We ran DFT (r2SCAN) on Cu migration by the vacancy mechanism in NbSi2 (P6222) (on Si's site, paired with a vacancy of Si) (remark: not checked against measurements) and found that its solute–vacancy binding enthalpy at 0 K (positive when the pair is bound) is -0.07 eV.
We ran DFT (r2SCAN) on an O atom (bonded to 2 In and 1 Zn; 3.00 Å from the defect) at interstitial H (charge -1; as H on metal; nearest metals In at 1.8 Å, In at 2.7 Å, Zn at 2.9 Å, In at 2.9 Å and Zn at 3.5 Å) in amorphous oxide of In and Zn in the atomic ratio 1:1 (remark: such values missed their lab check; a learned potential made the glass; the structure isn't a minimum in HSE06; usually not the lowest form at this charge) and found that its C_Q (e²qQ/h) of ¹⁷O is -5.11 MHz and its EFG tensor asymmetry is 0.63.
We ran transition-state theory on r2SCAN+rVV10 on the reaction TiCl3* → TiCl2* + Cl* (further dissociation; following TiCl4 → TiCl3* + Cl*; the grafted Ti is bonded to two O of the surface) on m-HfO2(-111) (clean) (1.31 nm² cell) (remark: not checked against measurements) and found that its log10[k(100 °C)/s⁻¹] is 11.3, its log10[k(200 °C)/s⁻¹] is 11.5, its log10[k(300 °C)/s⁻¹] is 11.7 and its log10[k(400 °C)/s⁻¹] is 11.8.
We ran optB88-vdW//rev-vdW-DF2 on Si/Ti-terminated Ti5Si3(0001) with adsorbed SiH2OCH(CH3)2 (remark: the same calculation in rev-vdW-DF2 missed its lab check; the program warned about an electronic state) and found that its formation energy with CH4(g), H2O(g), SiH4(g) and H2(g) as reference species is -1.24 eV.
When Ge(110), with one H on each top Ge atom, after replacing 2.2 H per nm² by Cl (1.36 nm² cell) is calculated with HSE06//r2SCAN+rVV10 (remark: r2SCAN+rVV10 missed its lab check on level shifts), the valence-band maximum (VBM) of the upper half-slab on the absolute vacuum scale is -5.29 eV and the conduction band minimum of the slab's upper half relative to vacuum is -3.86 eV.
We ran ωB97M-V/SMD//B3LYP-D4 with no outer waters on [Ga(C10H12N2O8)(OH)]²⁻ in aqueous solution (distorted octahedral, singlet, ligand bound by 2 amine N and 3 carboxyl O; ligand, in any protonation state: ethylenediaminetetraacetate) and found that its highest occupied MO energy is -9.244 eV, its orbital energy of the possibly diffuse LUMO is 0.834 eV, its solvation energy from a continuum solvent model is -758.0 kJ/mol and its total dipole moment (COM origin) is 14.47 D.
We ran DFT (r2SCAN) on an H atom (neighbours In at 1.90 Å (which has 5 O), In at 2.00 Å (5 O); nearest O at 2.51 and 2.57 Å) at interstitial H (charge -1; as H on metal; nearest metals In at 1.9 Å, In at 2.0 Å, Zn at 2.7 Å, Ga at 2.9 Å and In at 3.4 Å) in amorphous indium gallium zinc oxide with an atomic ratio of In:Ga:Zn = 3:1:1 (remark: such values missed their lab check, which had only other elements; a learned potential made the glass; usually not the lowest form at this charge) and found that its ²H quadrupole coupling constant C_Q is 0.036 MHz and its EFG tensor asymmetry is 0.65.
We ran ωB97X-D3(BJ) on an intermediate (IM) formed from NiCl2 and SiF2 en route to the insertion product Ni(SiClF2)Cl in the gas phase (triplet, with both the old and the new bonds) and found that its entropy difference ΔS vs. free reactants (298 K, 1 bar) is -132.5 J/(mol K), its sum of Hirshfeld atomic charges Σq over the fragment from reactant 1 is -0.05 e and its summed atomic spin populations Σρ_spin of the reactant 1 fragment is 1.75.